- (21-30)-oriented ScAuO2 surface (P6_3/mmc, no. 194): r²SCAN+U+rVV10 specific surface energy 1.3 J/m²
- (110)-oriented Al2Cu2TeS3 surface (C2, no. 5): r²SCAN+rVV10 specific surface energy 0.7 J/m²
- (101)-oriented defect chalcopyrite Ga2MnS4 surface: DFT (r2SCAN) (remark: may be polar) specific surface energy 0.6 J/m²
- Sr2PdSn6 (Cmce), (203) surface: DFT (r2SCAN) specific surface energy 0.7 J/m²
- NbWB (Cmcm), (150) surface: DFT (r2SCAN) specific surface energy 3.4 J/m²
- TlGa15Mo8O48 (Fmm2), (111) surface: DFT (r2SCAN) specific surface energy 0.6 J/m²
- (100)-oriented AlIn7Cu8Se8S8 surface (C2, no. 5): DFT (r2SCAN) specific surface energy 0.5 J/m²
- (201)-oriented ordered GeSe0.2S0.8 surface (C2/m, no. 12): r²SCAN+rVV10 (remark: perhaps lowered by a distortion) specific surface energy 0.3 J/m²
- sulvanite-type Cu3VTe4 (P-43m), (311) surface: DFT (r2SCAN) (remark: may be polar) specific surface energy 0.5 J/m²
- (001)-oriented Nb2Ta2BaO6 surface (P4/mmm, no. 123): DFT (r2SCAN) specific surface energy 1.2 J/m²
- (01-15)-oriented Rh9Y4Si5 surface (R-3m, no. 166): DFT (r2SCAN) specific surface energy 1.9 J/m²
- (103)-oriented In4LaBa3 surface (P4/mmm, no. 123): DFT-PBEsol specific surface energy 0.6 J/m²